First-principles data

At the HSE06 on r²SCAN+rVV10 geometries level, polar orthorhombic (Pca21) HfO2 with Sr on 6.25% of the cation sites and compensating vacancies on 3.12% of the O sites (clamped to the polar phase's (111) plane at 0% biaxial strain, in its own lowest orientation, one quasi-random Hf30Sr2O62 cell) (remark: not checked against measurements) shows a highest occupied electronic level measured from that of the polar Pca2_1 film, with energies lined up at the anions of 0.00 eV and an E_CBM − E_CBM(polar Pca21 film), aligned at the anions of 0.00 eV.
At the HSE06 on r²SCAN+rVV10 geometries level, the non-polar Pbcn phase of HfO₂ with 6.25% of the cations replaced by Gd and 1.56% of the O sites vacant for charge compensation (clamped to the polar phase's (111) plane at +3% biaxial strain, in its own lowest orientation, one quasi-random Hf30Gd2O63 cell) (remark: not checked against measurements; 4f levels left out) shows a highest occupied electronic level measured from that of the polar Pca2_1 film, with energies lined up at the anions of -0.23 eV and an E_CBM − E_CBM(polar Pca21 film), aligned at the anions of -0.21 eV.
At the HSE06 on r²SCAN+rVV10 geometries level, the tetragonal P42/nmc phase of Hf₀.₅Zr₀.₅O₂ with 1.56% of the O sublattice left vacant without charge compensation (clamped to the polar phase's (111) plane at +2% biaxial strain, in its own lowest orientation, one quasi-random Hf16Zr16O63 cell) (remark: not checked against measurements; the tetragonal cell is distorted, and is tetragonal only on average) shows a highest occupied electronic level measured from that of the polar Pca2_1 film, with energies lined up at the anions of 0.38 eV and an E_CBM − E_CBM(polar Pca21 film), aligned at the anions of 0.13 eV.
According to HSE06 on r²SCAN+rVV10 geometries, non-polar orthorhombic (Pbcn) HfO2 with In on 6.25% of the cation sites and compensating vacancies on 1.56% of the O sites (clamped to the polar phase's (001) plane at 0% biaxial strain, in its own lowest orientation, one quasi-random Hf30In2O63 cell) (remark: not checked against measurements) has a highest occupied electronic level measured from that of the polar Pca2_1 film, with energies lined up at the anions of -0.26 eV and an E_CBM − E_CBM(polar Pca21 film), aligned at the anions of -0.54 eV.
At the HSE06 on r²SCAN+rVV10 geometries level, the P21/c monoclinic phase of HfO₂ with Sc dopants at 6.25% of cation sites and charge-neutralizing O vacancies at 1.56% of sites (clamped to the polar phase's (001) plane at +2% biaxial strain, in its own lowest orientation, one quasi-random Hf30Sc2O63 cell) (remark: not checked against measurements) shows a highest occupied electronic level measured from that of the polar Pca2_1 film, with energies lined up at the anions of 0.11 eV and an E_CBM − E_CBM(polar Pca21 film), aligned at the anions of 0.23 eV.